Simulation summary

CHCC on the Si-terminated (111) surface of CoSi₂ precovered with 8.1 O/nm² (1.12 nm² cell) was studied in r2SCAN+rVV10//rev-vdW-DF2 (remark: the same calculation in rev-vdW-DF2 missed its lab check on clean surfaces; the surface itself rearranges; the layer rearranges into a lower form than its reference; an adsorbed state may be short-lived; the layer has a lower arrangement that the search missed; the search may have missed a lower arrangement of the layer; may include a further rebuilding of the surface), where its formation energy (against CH4(g) and H2(g)) equals 3.89 eV and its change in adsorption energy from the clean surface (positive if weaker) equals -1.53 eV.